Calculated properties

Within DD-RSH-CAM, Ca on Bi's site in BiSbTe3 in P2/m (an ordered alloy) is found to have a distance from the Ca atom to its nearest neighbour, Te (charge -1) of 3.13 Å and a displacement of the Ca atom from the lattice site (charge -1) of 0.11 Å.